Simulation summary

Task: estimate the r2SCAN+rVV10 on r2SCAN geometries result for an extra Ti atom in organosilicate glass (SiCOH) with one methyl group to each Si (charge state +2, E$_F$ at midgap, averaged over the lowest-energy site of each cell) (remark: not checked against measurements; the glass is a bond-switching model).
Answer: solution energy (against bulk Ti) 2.21 eV and solution energy (against a free Ti atom) -2.66 eV

Task: estimate the DD-PBE0 on r2SCAN geometries result for an extra Zr atom in hydrogenated amorphous silicon nitride (SiN:H) with 20% H (charge 0, mean over cells' lowest sites) (remark: not checked against measurements; the glass is a bond-switching model; the guest binds to a flaw of the glass in some cells).
Answer: solution energy (against a free Zr atom) -6.28 eV

Task: estimate the PBEsol on r2SCAN geometries result for Cu on Rh's site in RhSi (Pnma) (rich limits set by the pure elements or spontaneous vacancies, ignoring other compounds) (remark: not checked against measurements).
Answer: solution energy (Rh-rich, Cu from bulk Cu) 1.64 eV and solution energy (Si-rich, Cu from bulk Cu) -0.13 eV

Q: What does r2SCAN give for an added Ir atom in a-Zr$_2$Al$_2$O$_7$ (charge state +2, E$_F$ at midgap, averaged over the lowest-energy site of each cell) (remark: not checked against measurements; a learned potential made the glass)?
A: The solution energy (against bulk Ir) is 3.56 eV and the solution energy (against a free Ir atom) is -3.54 eV.